TiRuSi (#62), neutral Ti vacancy, periodic cell with 24 atoms by r2SCAN → average outward displacement of the defect's nearest neighbors -0.020 Å, maximum atomic displacement in the host lattice 0.109 Å